Calculations on SrAu2O4 (space group I41/a) with DFT (r2SCAN) yield an average QTAIM atomic volume of Sr of 16.4 Å^3, an average QTAIM atomic volume of Au of 16.1 Å^3 and an average QTAIM atomic volume of O of 12.4 Å^3.